First-principles data

Crystal	Symmetry	Case	Method	Remark	Result
monoclinic Pd2V2GeSi3	Pm	-	r2SCAN+rVV10	doubtful	density of electronic states g(E) within roughly 0.2 eV on either side of the Fermi level 0.289 states/eV per atom
cubic Laves phase NbCr2	-	-	GGA-PBE	-	density of electronic states g(E) within roughly 0.2 eV on either side of the Fermi level 1.089 states/eV per atom
trigonal In3Te2S	P-3m1	-	GGA-PBE	-	density of electronic states g(E) within roughly 0.2 eV on either side of the Fermi level 0.445 states/eV per atom
PtNi3Si4	R3	-4.5% biaxial strain in the (0001) plane, other dimensions held	GGA-PBE	-	density of electronic states g(E) within roughly 0.2 eV on either side of the Fermi level 0.373 states/eV per atom; E(ε) − E(0) 68.49 meV per atom; average in-plane stress (tensile positive) -21.84 GPa